Simulation summary

| formula | method | remark | distance to the nearest Ru atom (at its lowest site) [Å] | height above the clean surface's outermost atom (at its lowest site) [Å] | Bader charge (at its lowest site) [e] | magnitude of its Hirshfeld spin moment (at its lowest site) [μB] |
|---|---|---|---|---|---|---|
| a single W adatom on one layer of pseudomorphic Ru on Mo(110) | r2SCAN+rVV10 | probably depends on the cell's size; the added element's arrangement is assumed | 2.38 | 1.35 | 0.45 | 0.00 |
| single Co adatom on the Ru(0001) surface whose outermost layer is one-quarter Ga | GGA-PBEsol | the added element's arrangement is assumed | 2.32 | 1.41 | 0.10 | 1.65 |
| single W adatom on the Ta(110) surface whose outermost layer is one-quarter Ru | r2SCAN+rVV10 | the added element's arrangement is assumed | 2.37 | 1.32 | -0.47 | 0.00 |